When GaTiV2N2 [P63/mmc] is calculated with r²SCAN, the elongation ratio of the Wulff shape is 1.43, the flatness of the equilibrium crystal shape is 1, the fractional area of the dominant set of symmetry-equivalent faces on the Wulff polyhedron is 51 %, the ⟨γ⟩_Wulff is 1.91 J/m2, the energy of formation for a particle 5 nanometres in size is -1.037 eV atom⁻¹ and the Wadell sphericity of the Wulff polyhedron is 0.91.
When Zr8CN2 [C2/m] is calculated with r²SCAN, the elongation ratio of the Wulff shape is 1.04, the flatness of the equilibrium crystal shape is 1.05, the fractional area of the dominant set of symmetry-equivalent faces on the Wulff polyhedron is 21 %, the ⟨γ⟩_Wulff is 1.82 J/m2, the energy of formation for a particle 5 nanometres in size is -0.621 eV atom⁻¹ and the Wadell sphericity of the Wulff polyhedron is 0.93.
We ran r²SCAN on Hf2Zr7InC8Sb [P3m1] and found that its elongation ratio of the Wulff shape is 1, its flatness of the equilibrium crystal shape is 5.55, its fractional area of the dominant set of symmetry-equivalent faces on the Wulff polyhedron is 74 % and its ⟨γ⟩_Wulff is 0.93 J/m2.
When Na2Mg5Al18O32F2 [C2/m] is calculated with r²SCAN, the elongation ratio of the Wulff shape is 1.02, the flatness of the equilibrium crystal shape is 7.69, the fractional area of the dominant set of symmetry-equivalent faces on the Wulff polyhedron is 79 %, the ⟨γ⟩_Wulff is 0.45 J/m2 and the energy of formation for a particle 5 nanometres in size is -3.150 eV atom⁻¹.
When Na4Mg2Sn6B9N9Se16 [P3m1] is calculated with r2SCAN+rVV10, the elongation ratio of the Wulff shape is 1 and the fractional area of the dominant set of symmetry-equivalent faces on the Wulff polyhedron is 80 %.
We ran r²SCAN on Na2La2Mn2AlO10 [I4mm] (remark: with most of the surface rearranged) and found that its elongation ratio of the Wulff shape is 1, its flatness of the equilibrium crystal shape is 1.23, its fractional area of the dominant set of symmetry-equivalent faces on the Wulff polyhedron is 36 %, its ⟨γ⟩_Wulff is 0.87 J/m2, its energy of formation for a particle 5 nanometres in size is -2.531 eV atom⁻¹ and its Wadell sphericity of the Wulff polyhedron is 0.89.
We ran r²SCAN on Ti7In2B12 [P-6m2] and found that its elongation ratio of the Wulff shape is 1, its flatness of the equilibrium crystal shape is 10.25, its fractional area of the dominant set of symmetry-equivalent faces on the Wulff polyhedron is 83 %, its ⟨γ⟩_Wulff is 0.75 J/m2 and its Wadell sphericity of the Wulff polyhedron is 0.44.
When KSn2Sb2 [C2/m] is calculated with r2SCAN+rVV10, the elongation ratio of the Wulff shape is 1.09, the flatness of the equilibrium crystal shape is 1.03, the fractional area of the dominant set of symmetry-equivalent faces on the Wulff polyhedron is 25 %, the ⟨γ⟩_Wulff is 0.46 J/m2, the energy of formation for a particle 5 nanometres in size is -0.142 eV atom⁻¹ and the Wadell sphericity of the Wulff polyhedron is 0.94.
We ran r²SCAN on ZrSn3O8 [P2/m] and found that its elongation ratio of the Wulff shape is 1.2, its flatness of the equilibrium crystal shape is 1.12, its fractional area of the dominant set of symmetry-equivalent faces on the Wulff polyhedron is 22 %, its ⟨γ⟩_Wulff is 1.46 J/m2, its energy of formation for a particle 5 nanometres in size is -2.172 eV atom⁻¹ and its Wadell sphericity of the Wulff polyhedron is 0.93.
When Ti8GaC4 [I4/m] is calculated with r²SCAN, the elongation ratio of the Wulff shape is 1.18, the flatness of the equilibrium crystal shape is 1, the fractional area of the dominant set of symmetry-equivalent faces on the Wulff polyhedron is 27 %, the ⟨γ⟩_Wulff is 2.31 J/m2, the energy of formation for a particle 5 nanometres in size is -0.515 eV atom⁻¹ and the Wadell sphericity of the Wulff polyhedron is 0.95.
We ran r²SCAN on plattnerite (PbO2) and found that its elongation ratio of the Wulff shape is 1.16, its flatness of the equilibrium crystal shape is 1, its fractional area of the dominant set of symmetry-equivalent faces on the Wulff polyhedron is 40 %, its ⟨γ⟩_Wulff is 0.92 J/m2, its energy of formation for a particle 5 nanometres in size is -0.860 eV atom⁻¹ and its Wadell sphericity of the Wulff polyhedron is 0.93.
When Cs3Ga2AlTe6 [I-4m2] is calculated with r2SCAN+rVV10 (remark: with most of the surface rearranged), the elongation ratio of the Wulff shape is 1.13, the flatness of the equilibrium crystal shape is 1, the fractional area of the dominant set of symmetry-equivalent faces on the Wulff polyhedron is 46 %, the ⟨γ⟩_Wulff is 0.33 J/m2, the energy of formation for a particle 5 nanometres in size is -0.760 eV atom⁻¹ and the Wadell sphericity of the Wulff polyhedron is 0.91.
We ran r²SCAN on Ca3DyS4 [Pmmm] and found that its elongation ratio of the Wulff shape is 1.01, its flatness of the equilibrium crystal shape is 1.01, its ⟨γ⟩_Wulff is 0.58 J/m2, its energy of formation for a particle 5 nanometres in size is -2.278 eV atom⁻¹ and its Wadell sphericity of the Wulff polyhedron is 0.81.
We ran r²SCAN on Ca5Ir3O12 [P-62m] and found that its elongation ratio of the Wulff shape is 1.39, its flatness of the equilibrium crystal shape is 1, its fractional area of the dominant set of symmetry-equivalent faces on the Wulff polyhedron is 61 %, its ⟨γ⟩_Wulff is 1.11 J/m2, its energy of formation for a particle 5 nanometres in size is -2.048 eV atom⁻¹ and its Wadell sphericity of the Wulff polyhedron is 0.91.
We ran r2SCAN+rVV10 on BaAuC6 [R3m] and found that its elongation ratio of the Wulff shape is 1, its flatness of the equilibrium crystal shape is 9.42, its fractional area of the dominant set of symmetry-equivalent faces on the Wulff polyhedron is 83 %, its ⟨γ⟩_Wulff is 0.57 J/m2 and its Wadell sphericity of the Wulff polyhedron is 0.46.
When RbAg6Cl12 [R-3] is calculated with r2SCAN+rVV10, the elongation ratio of the Wulff shape is 1, the flatness of the equilibrium crystal shape is 1.17, the fractional area of the dominant set of symmetry-equivalent faces on the Wulff polyhedron is 21 %, the ⟨γ⟩_Wulff is 0.31 J/m2, the energy of formation for a particle 5 nanometres in size is -0.726 eV atom⁻¹ and the Wadell sphericity of the Wulff polyhedron is 0.96.
We ran r²SCAN on RbKHf6Ti9C12O6 [P-31m] and found that its elongation ratio of the Wulff shape is 1 and its fractional area of the dominant set of symmetry-equivalent faces on the Wulff polyhedron is 81 %.
When Y3AlN [Pm-3m] is calculated with r²SCAN, the elongation ratio of the Wulff shape is 1, the flatness of the equilibrium crystal shape is 1, the fractional area of the dominant set of symmetry-equivalent faces on the Wulff polyhedron is 58 %, the ⟨γ⟩_Wulff is 1.32 J/m2, the energy of formation for a particle 5 nanometres in size is -0.829 eV atom⁻¹ and the Wadell sphericity of the Wulff polyhedron is 0.93.
We ran r²SCAN on NaO2 [Cmce] and found that its elongation ratio of the Wulff shape is 1.22, its flatness of the equilibrium crystal shape is 1.13, its fractional area of the dominant set of symmetry-equivalent faces on the Wulff polyhedron is 39 %, its ⟨γ⟩_Wulff is 0.23 J/m2, its energy of formation for a particle 5 nanometres in size is -0.827 eV atom⁻¹ and its Wadell sphericity of the Wulff polyhedron is 0.81.
When Cs2ZnTe2 [Pccm] is calculated with r2SCAN+rVV10, the elongation ratio of the Wulff shape is 1.64, the flatness of the equilibrium crystal shape is 1.45, the fractional area of the dominant set of symmetry-equivalent faces on the Wulff polyhedron is 41 %, the ⟨γ⟩_Wulff is 0.20 J/m2, the energy of formation for a particle 5 nanometres in size is -0.995 eV atom⁻¹ and the Wadell sphericity of the Wulff polyhedron is 0.83.
When Ba7Zn2In4Sn6Br2 [R-3m] is calculated with r2SCAN+rVV10, the elongation ratio of the Wulff shape is 1, the flatness of the equilibrium crystal shape is 4.72, the fractional area of the dominant set of symmetry-equivalent faces on the Wulff polyhedron is 73 %, the ⟨γ⟩_Wulff is 0.29 J/m2, the energy of formation for a particle 5 nanometres in size is -0.813 eV atom⁻¹ and the Wadell sphericity of the Wulff polyhedron is 0.62.
When NdCoAsO [P4/nmm] is calculated with r²SCAN, the elongation ratio of the Wulff shape is 1, the ⟨γ⟩_Wulff is 0.97 J/m2, the energy of formation for a particle 5 nanometres in size is -1.770 eV atom⁻¹ and the {001} Wulff area fraction is 0.0 %.
When CoPd [Cmcm] is calculated with r²SCAN, the elongation ratio of the Wulff shape is 1.05, the flatness of the equilibrium crystal shape is 1.02, the fractional area of the dominant set of symmetry-equivalent faces on the Wulff polyhedron is 32 %, the ⟨γ⟩_Wulff is 1.78 J/m2, the energy of formation for a particle 5 nanometres in size is 0.215 eV atom⁻¹ and the Wadell sphericity of the Wulff polyhedron is 0.95.
When Ba2Zr2O5 [P4/mmm] is calculated with r²SCAN (remark: with most of the surface rearranged), the elongation ratio of the Wulff shape is 1, the flatness of the equilibrium crystal shape is 1.27, the fractional area of the dominant set of symmetry-equivalent faces on the Wulff polyhedron is 33 %, the ⟨γ⟩_Wulff is 1.08 J/m2, the energy of formation for a particle 5 nanometres in size is -3.094 eV atom⁻¹ and the Wadell sphericity of the Wulff polyhedron is 0.93.
When RbNi12CuZn9Sb2 [Pmm2] is calculated with r²SCAN, the elongation ratio of the Wulff shape is 1.02, the flatness of the equilibrium crystal shape is 4.31, the fractional area of the dominant set of symmetry-equivalent faces on the Wulff polyhedron is 68 %, the ⟨γ⟩_Wulff is 0.65 J/m2, the energy of formation for a particle 5 nanometres in size is -0.102 eV atom⁻¹ and the Wadell sphericity of the Wulff polyhedron is 0.66.
We ran r²SCAN on Cs2KCu44Ag6 [P-3] and found that its elongation ratio of the Wulff shape is 1, its flatness of the equilibrium crystal shape is 10.38, its fractional area of the dominant set of symmetry-equivalent faces on the Wulff polyhedron is 84 % and its ⟨γ⟩_Wulff is 0.23 J/m2.
When CsSr5N10 [Cmme] is calculated with r2SCAN+rVV10, the elongation ratio of the Wulff shape is 1.27, the flatness of the equilibrium crystal shape is 3.59, the fractional area of the dominant set of symmetry-equivalent faces on the Wulff polyhedron is 65 %, the ⟨γ⟩_Wulff is 0.26 J/m2, the energy of formation for a particle 5 nanometres in size is -0.603 eV atom⁻¹ and the Wadell sphericity of the Wulff polyhedron is 0.65.
When Ti9GeS16 [C2/m] is calculated with r²SCAN, the elongation ratio of the Wulff shape is 1.17, the flatness of the equilibrium crystal shape is 5.01, the fractional area of the dominant set of symmetry-equivalent faces on the Wulff polyhedron is 71 %, the ⟨γ⟩_Wulff is 0.16 J/m2, the energy of formation for a particle 5 nanometres in size is -1.433 eV atom⁻¹ and the Wadell sphericity of the Wulff polyhedron is 0.57.
We ran r²SCAN on alpha-quartz GeO2 [P3221] (remark: with most of the surface rearranged) and found that its elongation ratio of the Wulff shape is 1, its fractional area of the dominant set of symmetry-equivalent faces on the Wulff polyhedron is 36 % and its ⟨γ⟩_Wulff is 1.10 J/m2.
We ran r2SCAN+rVV10 on Nd6Zn5 [Immm] and found that its elongation ratio of the Wulff shape is 1.01, its flatness of the equilibrium crystal shape is 1.01, its fractional area of the dominant set of symmetry-equivalent faces on the Wulff polyhedron is 24 %, its ⟨γ⟩_Wulff is 1.12 J/m2, its energy of formation for a particle 5 nanometres in size is -0.030 eV atom⁻¹ and its Wadell sphericity of the Wulff polyhedron is 0.96.
We ran r2SCAN+rVV10 on Sn2Se3 [R-3m] and found that its elongation ratio of the Wulff shape is 1, its flatness of the equilibrium crystal shape is 2.26, its fractional area of the dominant set of symmetry-equivalent faces on the Wulff polyhedron is 42 %, its ⟨γ⟩_Wulff is 0.28 J/m2, its energy of formation for a particle 5 nanometres in size is -0.364 eV atom⁻¹ and its Wadell sphericity of the Wulff polyhedron is 0.83.
We ran r²SCAN on FeCoGa2 [P4/mmm] and found that its elongation ratio of the Wulff shape is 1.07, its flatness of the equilibrium crystal shape is 1, its fractional area of the dominant set of symmetry-equivalent faces on the Wulff polyhedron is 56 %, its ⟨γ⟩_Wulff is 1.27 J/m2, its energy of formation for a particle 5 nanometres in size is 0.067 eV atom⁻¹ and its Wadell sphericity of the Wulff polyhedron is 0.90.